Computed values

| Crystal | Symmetry | Method | Result |
|---|---|---|---|
| CaNiC$_2$ | Amm2 | r²SCAN | real part of the dielectric function at 633 nm 9.4; optical dielectric constant (imaginary part, 633 nm) 13 |
| Mn$_3$Sn | Pm$\bar{3}$n | r²SCAN | total DOS at the Fermi energy calculated with SOC 0.61 per eV per atom |
| Ta$_2$WMn | Fm$\bar{3}$m | r²SCAN | total DOS at the Fermi energy calculated with SOC 0.52 per eV per atom; E$_{coh}$ with spin-orbit coupling 6.49 eV per atom |
| BaEu$_2$Si$_3$O$_{10}$ | P2$_1$/m | r²SCAN | ΔH$_f$ -3.2 eV per atom |
| Ca$_8$SnBi$_5$ | I$\bar{4}$ | r2SCAN+rVV10 | normalized volume derivative of the magnetic moment, (V/M)(dM/dV) 1.44; hydrostatic bulk modulus 37.1 GPa |
| Ag$_2$As$_2$Se$_5$ | C2/m | r2SCAN+rVV10 | nearest-neighbour bond length d(As–Se) 2.40 Å; nearest-neighbour bond length d(Ag–Se) 2.58 Å |
| Zn3Ti2O7 | Cmc21 | GW (G0W0@r2SCAN) | calculated bandgap 4.5 eV |
| V$_2$Re | I4/mmm | r²SCAN | principal component of the electric field gradient at the vanadium site 0.27 ×10²¹ V/m²; EFG asymmetry (V) 0.00; absolute value of the nuclear quadrupole coupling constant of vanadium 0.344 MHz; maximum vanadium nuclear quadrupole resonance (NQR) frequency 0.074 MHz; principal component of the electric field gradient at the rhenium site -2.31 ×10²¹ V/m²; EFG asymmetry (Re) 0.00 |
| ScVC$_2$ | P6$_3$/mmc | r²SCAN | CIELAB lightness L* 68; CIE a* 2; CIELAB yellow-blue coordinate b* 1; CIELAB chroma C* 2 |
| HgCd$_4$Te$_5$ | R3m | r2SCAN shifted to the HSE06 gap + SOC | long-wavelength refractive index 2.88; ion-clamped dielectric constant 8.31; RI at 589 nm 3.14; long-wavelength refractive-index anisotropy 0.055; birefringence at 589 nm 0.068; direct absorption edge (α = 1 μm⁻¹) 0.78 eV |
| ZrNiZn$_4$ | Pmma | r²SCAN | width of the hyperbolic region 0.00 eV; average interband dielectric loss factor ε″ over the 800–2500 nm band 34 |
| La$_8$SiBi$_3$Te$_4$ | R$\bar{3}$m | r2SCAN+rVV10 | imaginary part of the interband dielectric function at 3 eV 9.2; imaginary part of the interband dielectric function at 5 eV 9.7 |
| CuCr$_4$GeS$_8$ | F$\bar{4}$3m | r2SCAN + SOC | local orbital moment on Cu for spin quantisation along the a axis 0.007 μ_B; local orbital moment on Cr for spin quantisation along the a axis -0.019 μ_B |
| Ca$_2$ZrVO$_6$ | C2/m | r2SCAN+U | Pugh's ductility index (B/G) 2.02; longitudinal wave speed c$_L$ 8.15 km s⁻¹; sound velocity v$_T$ (shear mode) 4.45 km s⁻¹; v$_m$ 4.96 km s⁻¹; Debye temperature θ$_D$ 647 K; minimum lattice thermal conductivity 1.8 W/m-K |
| C$_{12}$H$_{11}$N$_3$O$_2$ | P$\bar{1}$ | r2SCAN + SOC | band gap E$_g$ including spin-orbit coupling (r2SCAN) 2.86 eV |
| Ra(H$_2$S)(SH)$_2$ | Pmc2$_1$ | r2SCAN+rVV10 | hole effective mass along the a axis 2.4 m_0; b-axis hole mass m$_h$,b 3.9 m_0; hole effective mass along the c axis 8.4 m_0 |